Task: estimate the rVV10 result for intermetallic U₄ReOsAl₆ [P3̄m1, #164].
Answer: net spin moment 0.79 μB per atom

Task: estimate the PBEsol+DMFT result for a (100) slab of intermetallic TiMn₂Ga₃ (about 8 Å thick ({110} on the underlying tetragonal axes)).
Answer: highest long-lived on-site d-electron moment in the paramagnetic (PM) phase 3.150 Bohr magnetons and max. d-shell μ_inst 3.390 Bohr magnetons

Q: What does r2SCAN+SOC give for Sb substituting for Ge (8-fold site) in Pd25Ge9 [P-3] (1 in 9)?
A: The D(E) averaged from about 0.4 eV below to about 0.4 eV above EF is 0.400 states/eV per atom.

Task: estimate the r2SCAN+D4 result for the (101) face of ytterbium copper antimonide (YbCuSb₂) [P4/nmm, #129] (11.7 Å film).
Answer: D(E) averaged from about 0.2 eV below to about 0.2 eV above EF 0.411 states/eV per atom